## In$_2$GaAl$_2$P$_5$ (space group Cm)
GFN1-xTB (tight binding) results
bulk elastic modulus: 71 GPa